First-principles data

When ZrN (Fm-3m) (in biaxial tension in (111), equal strains in the plane, free along its normal) is calculated with r2SCAN meta-GGA, the strain energy (at 0.8% biaxial strain) is 2.2 meV/atom, the strain energy (at 2% biaxial strain) is 13.4 meV/atom, the strain energy (at 4% biaxial strain) is 52.5 meV/atom, the strain energy (at 6% biaxial strain) is 115.9 meV/atom, the strain energy (at 8% biaxial strain) is 200.7 meV/atom and the strain energy (at 10% biaxial strain) is 303.9 meV/atom. When a free-standing (010) film of 6 cation layers cut from polar orthorhombic (Pca21) HfO2 (polar axis c, with 1 × (3 O replaced by 2 N) on each face per 26 Å² cell) is calculated with LDA on r2SCAN+rVV10 geometries (remark: not checked against measurements; the bare film is only metastable), the energy change from the bare film (per 3 O replaced by 2 N, taking up NH3 and giving off H2O, negative if favorable) is 5.141 eV. We ran LAK with a full core hole on r2SCAN geometries on an O atom (neighbours Zn at 2.02 Å (which has 4 O), In at 2.05 Å (5 O), In at 2.12 Å (6 O)) in amorphous phase of In-Ga-Zn-O with 10:1:1 cation stoichiometry (defect-free, quenched sample 6, 1 eV broadening, energy scale calibrated to ZnO's measured peak) (remark: such values missed their lab check; a learned potential made the glass) and found that its onset of the O K-edge absorption (where the cross-section reaches 0.25 Mb) is 531.16 eV, its centroid of the O K-edge absorption (over 528 to 548 eV) is 538.38 eV, its peak energy of the O K-edge absorption (1st of 3 peaks) is 532.9 eV, its peak energy of the O K-edge absorption (2nd of 3 peaks) is 536.8 eV and its peak energy of the O K-edge absorption (3rd of 3 peaks) is 540.4 eV. When interstitial H in amorphous In-Ga-O with an In/Ga atomic ratio of 1/2 (180-atom sample no. 1) is calculated with HSE06 (relaxed in HSE06) + transition-state theory with r2SCAN prefactors (remark: a learned potential made the glass; the activation energy is too high, to judge by measurements), the log10 of the defect's diffusivity in cm²/s (at 100 °C, Fermi level at the conduction band minimum, with trapping at charge -1) is -19.1, the log10 of the defect's diffusivity in cm²/s (at 200 °C, Fermi level at the conduction band minimum, with trapping at charge -1) is -15.4, the log10 of the defect's diffusivity in cm²/s (at 300 °C, Fermi level at the conduction band minimum, with trapping at charge -1) is -13.1 and the log10 of the defect's diffusivity in cm²/s (at 400 °C, Fermi level at the conduction band minimum, with trapping at charge -1) is -11.4. When an ordered monolayer of the sulfonic acid C8H18O3S (R-SO3H → RSO3* + H*, R = octyl, H* on a surface anion) on bare tetragonal SrTiO3(001), SrO-ended (3.3 molecules per nm², 1 per cell) is calculated with rev-vdW-DF2 (remark: this kind of calculation missed its lab check; such changes were mostly too negative), the change in work function on coating (the step in the vacuum level, with no band bending) is 1.38 eV. We ran PBE0-D3(BJ)/SMD//B3LYP-D4 on the aqueous reaction HOCl + GeH2(SiH3)2 → HCl + GeH(OH)(SiH3)2 (undissociated molecules at 1 mol/L in pure water, no explicit solvent) (remark: checked against only a few measurements) and found that its Gibbs energy of reaction at 25 °C is -258.2 kJ/mol. We ran PBEsol ΔSCF on r2SCAN+rVV10 geometries on an N atom (in Cl2H3N2Si; bonded to H, N and Si) of the adsorbed product of the step N-SiCl3* + N2H4 → N-SiCl2(NHNH2)* + HCl (earlier: SiCl4 binds at N-H and loses Cl as HCl) on β-Si$_3$N$_4$(0001) surface with 6.0 NH$_2$ and 6.0 NH groups per nm² (coverage 0.67 per nm²) (remark: not checked against measurements; the product may have lower forms) and found that its core-level N 1s binding-energy shift (relative to N bonded to 2 H and N in gaseous N2H4) is -1.98 eV. We ran LAK with a full core hole on r2SCAN geometries on an O atom (neighbours Zn at 1.93 Å (which has 4 O), Zn at 2.01 Å (3 O), Ga at 2.02 Å (4 O), Zn at 2.02 Å (4 O); 2.64 Å from the defect) at an O vacancy (charge 0; the missing O was bonded to 2 In, 1 Ga and 1 Zn; nearest metals In at 1.7 Å, Zn at 1.9 Å, Ga at 2.1 Å, In at 2.7 Å and Zn at 3.7 Å) in amorphous phase of In-Ga-Zn-O with 2:1:3 cation stoichiometry (1 eV broadening, energy scale calibrated to ZnO's measured peak) (remark: such values missed their lab check; a learned potential made the glass) and found that its onset of the O K-edge absorption (where the cross-section reaches 0.25 Mb) is 531.39 eV, its centroid of the O K-edge absorption (over 528 to 548 eV) is 538.77 eV, its peak energy of the O K-edge absorption (1st of 2 peaks) is 535.2 eV and its peak energy of the O K-edge absorption (2nd of 2 peaks) is 540.8 eV.